Q: What does SevenNet-0 (machine-learned potential) give for Cd2Zn3S3Se2 in R3m (-1.6% biaxial strain in the (0001) plane)?
A: The energy difference ΔE with respect to the unstrained lattice is 3.995 meV atom⁻¹ and the mean in-plane stress (negative in compression) is -1.694 GPa.

Q: What does PBEsol give for tetragonal barium lead tin oxide (BaPbSn2O6) in P4/mmm (shear strain of +2.4% between the [110] and [001] directions)?
A: The energy difference ΔE with respect to the unstrained lattice is 2.013 meV atom⁻¹ and the shear component of the stress tensor is 2.072 GPa.

Q: What does PBEsol give for BaCdAs2O7 in P-1 (+1.5% biaxial strain in the (001) plane)?
A: The energy difference ΔE with respect to the unstrained lattice is 2.257 meV atom⁻¹ and the mean in-plane stress (negative in compression) is 1.774 GPa.

Task: estimate the PBE+rVV10L result for cubic tin vanadium germanide (SnV3Ge4) in P-43m (using the SnSi3Ge4 cell parameters).
Answer: density of states within about 0.2 eV of the Fermi energy 1.014 states/eV per atom, spin polarisation of the electronic states near the Fermi level 86.47 % and maximum local spin moment 0.986 μB

Task: estimate the PBE+U result for orthorhombic lithium manganese fluoride (LiMnF4) in Pbcn.
Answer: magnetic moment 0.67 μ_B/atom

Q: What does PBE give for tetragonal barium strontium hafnium oxide (BaSrHf2O6) in P4/mmm ((001) in-plane biaxial strain of +0.8%)?
A: The cell parameter a is 4.199 angstrom, the unit-cell parameter c is 8.300 angstrom, the density ρ is 7.692 g/cm3, the mean nearest-neighbour (NN) spacing is 2.254 angstrom, the min. Hf–1NN distance is 2.050 angstrom and the longest Hf–neighbour distance in the first coordination sphere is 2.100 angstrom.

Q: What does PBEsol give for tetragonal strontium aluminum tantalum oxide (Sr2AlTaO6) in P4/mmm (at 4 GPa)?
A: The mean atomic volume is 11.8 Å3/atom.

Task: estimate the LDA result for WMoSTe3 in P3m1 (+2% uniaxial strain along [1-100], other dimensions held).
Answer: calculated Eg 0.17 eV